ScAlN2 [P4/mmm], +1.2% biaxial strain in the (001) plane by PBEsol (remark: without LO-TO splitting) => highest zone-center phonon frequency 639 cm-1
NW2 [No. 194] by HSEsol (remark: without LO-TO splitting) => highest zone-center phonon frequency 620 cm-1